Simulation summary

DFT-PBE gives a Nb_Ti center in TiN [I4/mmm, tetragonal] (doped at 1 in 16, biaxially strained by +2.25% in the (001) plane) a density of states within about 0.4 eV of the Fermi level of 0.452 states/eV per atom.

PBE0@PBE predicts that the (110) surface of zinc-blende ZnS [F-43m] (5.7 Å film) has a computed smallest direct gap of 4.398 eV. Experiment gives bulk ZnS (sphalerite, F-43m) a band gap of 3.6 eV (at Γ).

DFT (r2SCAN) gives the monoclinic Ag2CO3(001) surface (14.8 Å slab) an electron affinity of 5.4 eV.

DFT-PBE predicts that the wurtzite GaN(10-10) surface [P63mc, hexagonal] (5.5 Å slab) has a computed smallest direct gap of 1.992 eV. When bulk GaN (P63mc) is measured, the band gap is 3.36 eV (300 K, direct).